Hf2Ni2AlSb (I-42d), (100) surface, 10.5 Å film by LDA+U (remark: doubtful: it includes the strain energy of another functional's geometry) => surface energy 2.17 J/m²
PtAl4Ge (P4/mmm), (101) surface, 3.4 Å film by MS1 (remark: doubtful: it includes the strain energy of another functional's geometry) => surface energy 1.04 J/m²
Pd2GeSi (P21), (100) surface, 4.9 Å film by DFT (PBEsol) => surface energy 0.79 J/m²
tetragonal TiPd2Sn intermetallic (I4/mmm), (100) facet, film thickness 6.4 Å by TM (remark: doubtful: it includes the strain energy of another functional's geometry) => surface energy 1.86 J/m²
(010) monoclinic AgGe2As3 surface (Cc), film thickness 18.3 Å by DFT (r2SCAN) => surface energy 0.59 J/m²
cubic BaPtGa intermetallic (P2_13), (001) facet, film thickness 6.8 Å by DFT (PBEsol) => surface energy 0.84 J/m²
Rb2RhCo2S4 (Fmmm), (110) surface, 4.9 Å film by DFT (PBEsol) => surface energy 0.79 J/m²
(001) orthorhombic lithium bismuth antimonide Li9BiSb2 surface (Immm), film thickness 6.9 Å by DFT (r2SCAN) => surface energy 0.60 J/m²
(010) monoclinic magnesium zinc telluride Mg2ZnTe3 surface (Cc), film thickness 6.7 Å by PET-MAD-S 1.6 (machine-learned potential) => surface energy 0.38 J/m²
(10-10) trigonal hafnium nitride Hf2N surface (P-3m1), film thickness 11.1 Å by r2SCAN+SOC (remark: doubtful: it includes the strain energy of another functional's geometry) => surface energy 2.77 J/m²
Sr2ZnPBi (P21/m), (010) surface, 8.9 Å film by N12 => surface energy 0.68 J/m²
(010) orthorhombic nickel silicide Ni5Si surface (Pmmn), film thickness 10.9 Å by MACE-MPA-0 (machine-learned potential) => surface energy 2.63 J/m²
trigonal SrMgCu2Ga2 intermetallic (P-3m1), (11-20) facet, film thickness 6.4 Å by DFT (r2SCAN) => surface energy 1.05 J/m²
orthorhombic BaIrIn2 intermetallic (Cmcm), (001) facet, film thickness 4.0 Å by DFT (PBEsol) => surface energy 0.93 J/m²
(11-20) rhombohedral barium palladium aluminum antimonide Ba2Pd6AlSb surface (R-3m), film thickness 10.3 Å by r2SCAN+SOC (remark: doubtful: it includes the strain energy of another functional's geometry) => surface energy 0.88 J/m²
CaF2 (Fm-3m), (311) surface, 11.5 Å film by WC (remark: doubtful: it includes the strain energy of another functional's geometry) => surface energy 0.95 J/m²; vs observed: CaF2 (Fm-3m): surface energy 0.45 J/m² (298 K)
hexagonal Mg3La3Pd2In intermetallic (P-62m), (10-10) facet, film thickness 19.6 Å by DFT (r2SCAN) => surface energy 0.99 J/m²
orthorhombic YHfNi2Al4 intermetallic (Amm2), (010) facet, film thickness 10.1 Å by PET-OMat-S (machine-learned potential) => surface energy 1.64 J/m²
CaNi2Cu4 (I4/mmm), (101) surface, 3.8 Å film by DFT (PBEsol) => surface energy 1.83 J/m²
(100) tetragonal barium silver germanide BaAg2Ge2 surface (I4/mmm), film thickness 6.8 Å by r2SCAN+SOC => surface energy 0.85 J/m²
La2PdAs (Cmcm), (001) surface, 4.4 Å film by hybrid DFT (HSE06) (remark: doubtful: it includes the strain energy of another functional's geometry) => surface energy 1.01 J/m²
(001) filled beta-Mn-type Mo3Pd2N surface, film thickness 8.5 Å by HSE03 (remark: doubtful: it includes the strain energy of another functional's geometry) => surface energy 2.71 J/m²
(100) tetragonal Np surface (P4/nmm), film thickness 11.4 Å by r2SCAN+SOC (remark: doubtful: it includes the strain energy of another functional's geometry) => surface energy 1.95 J/m²
orthorhombic ScPtAl intermetallic (Pnma), (001) facet, film thickness 11.3 Å by r2SCAN+SOC (remark: doubtful: it includes the strain energy of another functional's geometry) => surface energy 1.74 J/m²